DFT results

According to PBEsol ΔSCF on r2SCAN geometries, a F-on-O substitution complexed with an O antisite on the N site in sinoite (disilicon dinitride oxide) (charge -2, atom: O with 2 Si at 1.60 to 1.76 Å, 2.4 Å from the defect) (remark: such values missed their lab check) has a core-level O 1s binding-energy shift (relative to the perfect crystal) of -2.52 eV.
According to r2SCAN ΔSCF on r2SCAN+rVV10 geometries, a C atom (in C9H17HfN2; bonded to H, 2 C and Hf; one of 5 alike) of the adsorbed product of the step N-H* + HfCp(NMe2)3 → N-Hf(C5H5)(NMe2)2* + HNMe2 on β-Si3N4(0001) slab terminated by 6.0 NH2 and 6.0 NH per square nanometer of surface (surface coverage 0.67 nm⁻²) (remark: not checked against measurements; the product may have lower forms) has a core-level C 1s binding-energy shift (relative to C bonded to H, 2 C and Hf in gaseous HfCp(NMe2)3) of -0.91 eV, an initial-state part of the C 1s shift (relative to C bonded to H, 2 C and Hf in gaseous HfCp(NMe2)3) of -0.14 eV and a final-state (screening) part of the C 1s shift (relative to C bonded to H, 2 C and Hf in gaseous HfCp(NMe2)3) of -0.77 eV.
According to transition-state theory on rev-vdW-DF2//r2SCAN+rVV10 (no better than guessing on published processes), the initial uptake of tetrakis(tert-butoxo)hafnium with no inhibitor on pristine Cu(111) compared to a-Ta2O5 with a surface OH density of 4.7 per nm² (precursor gas at 10 Pa) (remark: this method missed its lab check on sticking probabilities; first steps on ideal surfaces, not a film's selectivity; one patch of a glass that a learned potential made; the slab has a lower form; this approach missed its lab check on selectivity; uptake on Ta2O5 may be too high) has a log10 of the uptake rate on Cu(111) over that on Ta2O5 (150 °C) of -5.1.
According to ωB97X-D3(BJ), gaseous MoO2F⁺ (singlet, cation of: fluorodioxomolybdenum) has a Hirshfeld charge on the Mo atom of 1.46 e, a Hirshfeld charge on each O atom of -0.16 e and a Hirshfeld charge on the F atom of -0.14 e.
At the PBEsol level, a S substitutional in fcc copper (remark: this method missed its lab check) shows a change in formation energy at a hydrostatic volume change of -1.5% of 50 meV, a change in formation energy at a hydrostatic volume change of +1.5% of -50 meV, a change in formation energy at -2% biaxial strain in the (111) plane of 55 meV, a change in formation energy at +2% biaxial strain in the (111) plane of -106 meV, a change in formation energy at -1% strain under uniaxial stress along [100] of 3 meV and a change in formation energy at +1% strain under uniaxial stress along [100] of -8 meV.
At the r2SCAN+rVV10 level, the clean (100) surface of cubic TaN after uptake of 7.8 Cl atoms/nm² (periodic surface cell, 0.77 nm² in area) (remark: r2SCAN+rVV10's magnetism here may be an artefact; the starting surface has a lower form) shows a number of broken back bonds in the cell of 0.0.
At the r2SCAN on r2SCAN+rVV10 geometries level, one HF molecule in amorphous silicon oxycarbide with 9% C and no H (modelled as Si42C10O64) (at one cell's bottleneck, in a ring of 13 Si, 1 C and 12 O atoms, centred 2.87 Å from the nearest atom of the undisturbed glass, closest contact H to O 2.29 Å) (remark: not checked against measurements; the glass is a bond-switching model; for the intact gas, which may also react with the glass; a lower path may be missing) shows a barrier to permeation (highest point of the easiest path through the glass, relative to the free gas) of -0.15 eV and a barrier to diffusion (highest point of the easiest path through the glass, relative to the lowest site) of 0.26 eV.
According to DD-r2SCAN, a K interstitial in α-quartz silica (total magnetization (μB): 1 for q = 0, 0 for q = -1, metastable minimum for q = -1) (remark: one charge is never the lowest (negative U)) has a mass-weighted displacement ΔQ between the charge states (0/-1) of 3.95 amu^½ Å and a largest displacement of an atom between the charge states (0/-1) of 0.28 Å.
According to r2SCAN ΔSCF on r2SCAN+rVV10 geometries, an O atom (in C9H17HfN2O3; bonded to O and C; one of 2 alike) of the adsorbed product of the step O-Hf(C5H5)(NMe2)2* + O3 → O-Hf(NMe2)2(C5H5O3)* (earlier: HfCp(NMe2)3 binds at O-H and loses NMe2 as HNMe2) on hydroxylated m-HfO2(-111) with terminal and bridging OH coverages of 2.3 and 2.3 nm⁻² (surface coverage 0.76 nm⁻²) (remark: its lab check passed, but had no case like this; the product may have lower forms; less sure, as electrons probably drifted into a level that the hole pulls down) has a core-level O 1s binding energy (from the vacuum level of the adsorbate-free surface, calibrated to one measured line) of 538.41 eV, a core-level O 1s binding-energy shift (relative to the substrate's own line) of 3.20 eV and a final-state (screening) part of the O 1s shift (relative to the substrate's own line) of 1.01 eV.
According to PBEsol, wurtzite GaN with Gd on 16.7% of the cation sites ((0001) film at +3% biaxial strain, one quasi-random Ga40Gd8N48 cell, single domain) (remark: not checked against measurements) has a piezoelectric constant e33 of 1.77 C/m², a piezoelectric constant e31 of -0.33 C/m², a piezoelectric constant e15 of -0.15 C/m² and a piezoelectric constant e31,f of a clamped film of -1.03 C/m².
At the RPBE//rev-vdW-DF2 level, MoH2(cyclo[CCHCHCHCH])Cp adsorbed on Si-terminated Mo3Si(110) (remark: the same calculation in rev-vdW-DF2 missed its lab check) shows a formation energy (against Mo(s), CH4(g) and H2(g)) of 12.32 eV.
According to ωB97M-V//ωB97X-D3(BJ), the gas-phase dissociative electron attachment e⁻ + InMe3(NCMe) → InMe2(NCMe)⁻ (as loosely held pieces) + CH3 (NCMe: acetonitrile) (remark: not checked against measurements) has a thermochemical threshold energy at 0 K of 1.55 eV.
At the HSE06 level, Cl on O's site next to a vacancy of O in alpha-Al2O3 (R-3c) (in its lowest form at each charge) (remark: the pair may not be bound; the supercell may bias an open shell's anisotropy; its two charges lie on unlike sites or axes; not checked against measurements) shows a transition level above the valence band top at a hydrostatic volume change of -1.5% (+2/+1) of 3.472 eV, a transition level above the valence band top at a hydrostatic volume change of +1.5% (+2/+1) of 3.621 eV, a transition level above the valence band top at -2% biaxial strain in the (001) plane (+2/+1) of 3.315 eV, a transition level above the valence band top at +2% biaxial strain in the (001) plane (+2/+1) of 3.573 eV, a transition level above the valence band top at -1% strain under uniaxial stress along [100] in the most favourable orientation (+2/+1) of 3.507 eV and a transition level above the valence band top at +1% strain under uniaxial stress along [100] in the most favourable orientation (+2/+1) of 3.586 eV.
At the harmonic transition-state theory on r2SCAN+rVV10//rev-vdW-DF2 level, SiH3SiH2* dissociation to SiH3* + SiH2* on CoSi2(111)-Si (remark: the same calculation in rev-vdW-DF2 missed its lab check on barriers; no saddle was found on the path) shows a log10 of the backward rate constant in s⁻¹ (300 °C, per site at unit coverages) of 10.2.
At the r²SCAN level, an O atom (bonded to 1 In, 1 Ga and 1 Zn; 2.46 Å from the defect) at interstitial H (charge -1; as H on metal; nearest metals Ga at 1.5 Å, Zn at 2.3 Å, Ga at 2.5 Å, Ga at 2.9 Å and Zn at 3.0 Å) in amorphous InGaZnO4 (remark: such values missed their lab check; a learned potential made the glass; the structure isn't a minimum in HSE06; usually not the lowest form at this charge) shows a quadrupole coupling C_Q of ¹⁷O of 5.17 MHz and a field-gradient asymmetry η of 0.12.
According to r2SCAN with HSE06 band edges, a Pt-on-Zr substitution in monoclinic zirconia (remark: spin-orbit coupling matters here, and is left out; less sure for a partly filled d or f shell; an unsure finite-size correction; the host's gap may be too narrow) has a transition level above valence band (-2/-4) of 4.45 eV and a transition level below conduction band (-2/-4) of 0.76 eV.